First-principles data

amorphous InGaZnO4 cooled from the melt at 270 K/ps, In atom (bonded to 6 O; 2.68 Å from the defect) at interstitial H (charge +1; as a hydroxyl; nearest metals In at 2.6 Å, In at 2.7 Å, In at 2.8 Å, Ga at 2.8 Å and Zn at 2.9 Å) | HSE06 on r2SCAN geometries (remark: such values missed their lab check, which had only other elements; a learned potential made the glass; includes a lasting rearrangement of the glass) | ¹¹⁵In quadrupole coupling C_Q (eQV_zz/h) 210 MHz
amorphous In-Ga-Zn oxide (In:Ga:Zn = 1:1:4), In atom (bonded to 5 O at 2.06 to 2.29 Å), defect-free, quenched sample 1 | HSE06 on r2SCAN geometries (remark: such values missed their lab check, which had only other elements; a learned potential made the glass) | ¹¹⁵In quadrupole coupling C_Q (eQV_zz/h) -221 MHz
amorphous In-Ga-Zn oxide (In:Ga:Zn = 2:1:1), In atom (neighbours O at 2.08, 2.09, 2.12, 2.17 and 2.22 Å; nearest metal Zn at 3.02 Å; 2.47 Å from the defect) at an O vacancy (charge +2; the missing O was bonded to 2 In and 2 Ga; nearest metals In at 2.2 Å, In at 2.5 Å, Ga at 2.5 Å, Ga at 2.6 Å and In at 3.0 Å) | HSE06 on r2SCAN geometries (remark: such values missed their lab check, which had only other elements; a learned potential made the glass; includes a lasting rearrangement of the glass) | ¹¹⁵In quadrupole coupling C_Q (eQV_zz/h) -173 MHz | ηQ 0.18
non-crystalline In–Ga–Zn oxide with [In]:[Ga]:[Zn] = 3:1:2, In atom (bonded to 6 O; to 5 O without the defect; 2.58 Å from the defect) at interstitial H (charge +1; as a hydroxyl; nearest metals Zn at 2.5 Å, Ga at 2.5 Å, In at 2.6 Å, In at 2.8 Å and In at 2.9 Å) | r2SCAN (remark: such values missed their lab check, which had only other elements; a learned potential made the glass) | ¹¹⁵In quadrupole coupling C_Q (eQV_zz/h) 281 MHz | ηQ 0.11
amorphous In2O3, In atom (neighbours O at 2.04, 2.06, 2.09 and 2.10 Å; nearest metal In at 3.29 Å; 2.84 Å from the defect) at interstitial H (charge +1; as a hydroxyl; nearest metals In at 2.7 Å, In at 2.8 Å, In at 3.1 Å, In at 3.2 Å and In at 3.2 Å) | HSE06 on r2SCAN geometries (remark: such values missed their lab check, which had only other elements; a learned potential made the glass; includes a lasting rearrangement of the glass) | ¹¹⁵In quadrupole coupling C_Q (eQV_zz/h) -242 MHz | ηQ 0.55
non-crystalline In–Ga–Zn oxide with [In]:[Ga]:[Zn] = 1:2:1, In atom (bonded to 6 O; 3.78 Å from the defect) at interstitial H (charge -1; as a hydroxyl; nearest metals Ga at 2.3 Å, In at 2.4 Å, Ga at 2.6 Å, Zn at 2.6 Å and In at 2.6 Å) | LAK on r2SCAN geometries (remark: such values missed their lab check, which had only other elements; a learned potential made the glass; metals trap two of the electrons, and in HSE06 such forms are almost never as stable as charge +1; includes a lasting rearrangement of the glass) | ¹¹⁵In quadrupole coupling C_Q (eQV_zz/h) 251 MHz
non-crystalline In–Ga–Zn oxide with [In]:[Ga]:[Zn] = 4:1:1, In atom (neighbours O at 2.12, 2.15, 2.15 and 2.26 Å; H at 1.79 Å; nearest metal Ga at 3.08 Å; 1.79 Å from the defect) at an O vacancy holding one H (charge +1; as H on metal; the missing O was bonded to 4 In; nearest metals In at 2.0 Å, In at 2.3 Å, In at 2.6 Å, In at 2.6 Å and In at 3.5 Å) | HSE06 on r2SCAN geometries (remark: such values missed their lab check, which had only other elements; a learned potential made the glass) | ¹¹⁵In quadrupole coupling C_Q (eQV_zz/h) 404 MHz | ηQ 0.67
amorphous In-Ga-Zn oxide (In:Ga:Zn = 2:1:3), In atom (bonded to 6 O; 2.74 Å from the defect) (the lower in coupling of 2 such) at interstitial H (charge -1; as a hydroxyl; nearest metals Zn at 2.4 Å, Ga at 2.5 Å, In at 2.7 Å, In at 2.7 Å and In at 2.7 Å) | HSE06 on r2SCAN geometries (remark: such values missed their lab check, which had only other elements; a learned potential made the glass; metals trap two of the electrons, and in HSE06 such forms are almost never as stable as charge +1; includes a lasting rearrangement of the glass) | ¹¹⁵In quadrupole coupling C_Q (eQV_zz/h) -217 MHz
non-crystalline In–Ga–Zn oxide with [In]:[Ga]:[Zn] = 5:1:3, In atom (bonded to 5 O; to 6 O without the defect; 2.62 Å from the defect) at interstitial H (charge -1; as a hydroxyl; nearest metals Zn at 2.4 Å, In at 2.5 Å, In at 2.6 Å, In at 2.9 Å and In at 3.1 Å) | HSE06 on r2SCAN geometries (remark: such values missed their lab check, which had only other elements; a learned potential made the glass; it may ionize in a larger cell; metals trap two of the electrons, and in HSE06 such forms are almost never as stable as charge +1; includes a lasting rearrangement of the glass) | ¹¹⁵In quadrupole coupling C_Q (eQV_zz/h) 144 MHz
non-crystalline In–Ga–Zn oxide with [In]:[Ga]:[Zn] = 10:1:1, In atom (bonded to 6 O; 2.60 Å from the defect) at interstitial H (charge -1; as a hydroxyl; nearest metals Zn at 2.5 Å, In at 2.6 Å, In at 2.7 Å, In at 3.4 Å and In at 3.6 Å) | r2SCAN (remark: such values missed their lab check, which had only other elements; a learned potential made the glass; it may ionize in a larger cell; metals trap two of the electrons, and in HSE06 such forms are almost never as stable as charge +1; includes a lasting rearrangement of the glass) | ¹¹⁵In quadrupole coupling C_Q (eQV_zz/h) -148 MHz | ηQ 0.87
amorphous InZnO_x (In/Zn = 5/1), In atom (neighbours O at 2.11, 2.21, 2.22, 2.23 and 2.30 Å; H at 1.87 Å; nearest metal Zn at 3.08 Å; 1.87 Å from the defect) at interstitial H (charge -1; as H on metal; nearest metals In at 1.9 Å, In at 1.9 Å, Zn at 2.8 Å, Zn at 2.9 Å and In at 3.1 Å) | LAK on r2SCAN geometries (remark: such values missed their lab check, which had only other elements; a learned potential made the glass; usually not the lowest form at this charge; includes a lasting rearrangement of the glass) | ¹¹⁵In quadrupole coupling C_Q (eQV_zz/h) -178 MHz | ηQ 0.40
amorphous InGaO_x (In/Ga = 3/1), In atom (bonded to 6 O; 3.12 Å from the defect) at interstitial H (charge +1; as a hydroxyl; nearest metals In at 2.8 Å, Ga at 2.9 Å, In at 2.9 Å, In at 3.1 Å and In at 3.1 Å) | LAK on r2SCAN geometries (remark: such values missed their lab check, which had only other elements; a learned potential made the glass; includes a lasting rearrangement of the glass) | ¹¹⁵In quadrupole coupling C_Q (eQV_zz/h) 251 MHz
amorphous In-Ga-Zn oxide (In:Ga:Zn = 4:2:3), In atom (bonded to 5 O at 2.07 to 2.20 Å), defect-free, quenched sample 2 | HSE06 on r2SCAN geometries (remark: such values missed their lab check, which had only other elements; a learned potential made the glass) | ¹¹⁵In quadrupole coupling C_Q (eQV_zz/h) -182 MHz
amorphous InZnO_x (In/Zn = 1/3), In atom (bonded to 5 O; to 6 O without the defect; 2.82 Å from the defect) at an O vacancy (charge 0; the missing O was bonded to 2 In and 2 Zn; nearest metals Zn at 1.6 Å, Zn at 1.8 Å, In at 1.9 Å, In at 2.8 Å and Zn at 2.9 Å) | r2SCAN (remark: such values missed their lab check, which had only other elements; a learned potential made the glass) | ¹¹⁵In quadrupole coupling C_Q (eQV_zz/h) -222 MHz | ηQ 0.62
non-crystalline In–Ga–Zn oxide with [In]:[Ga]:[Zn] = 5:1:6, In atom (bonded to 5 O; to 6 O without the defect; 2.26 Å from the defect) at an O vacancy (charge +2; the missing O was bonded to 1 In and 3 Zn; nearest metals Zn at 2.0 Å, In at 2.3 Å, Zn at 2.4 Å, Zn at 2.5 Å and In at 3.6 Å) | LAK on r2SCAN geometries (remark: such values missed their lab check, which had only other elements; a learned potential made the glass) | ¹¹⁵In quadrupole coupling C_Q (eQV_zz/h) 218 MHz
amorphous InZnO_x (In/Zn = 2/1), In atom (bonded to 6 O; 3.94 Å from the defect) at an O vacancy (charge +2; the missing O was bonded to 4 In; nearest metals In at 2.0 Å, In at 2.1 Å, In at 2.3 Å, In at 2.6 Å and In at 3.4 Å) | LAK on r2SCAN geometries (remark: such values missed their lab check, which had only other elements; a learned potential made the glass) | ¹¹⁵In quadrupole coupling C_Q (eQV_zz/h) 78 MHz
amorphous In-Ga-Zn oxide (In:Ga:Zn = 3:1:1), In atom (bonded to 5 O; 3.83 Å from the defect) at interstitial H (charge -1; as H on metal; nearest metals In at 1.8 Å, In at 2.2 Å, Ga at 2.6 Å, In at 2.8 Å and In at 3.4 Å) | r2SCAN (remark: such values missed their lab check, which had only other elements; a learned potential made the glass; usually not the lowest form at this charge; includes a lasting rearrangement of the glass) | ¹¹⁵In quadrupole coupling C_Q (eQV_zz/h) 193 MHz | ηQ 0.21
amorphous In-Ga-Zn oxide (In:Ga:Zn = 2:2:1), In atom (bonded to 5 O at 2.05 to 2.43 Å), defect-free, quenched sample 7 | LAK on r2SCAN geometries (remark: such values missed their lab check, which had only other elements; a learned potential made the glass) | ¹¹⁵In quadrupole coupling C_Q (eQV_zz/h) 255 MHz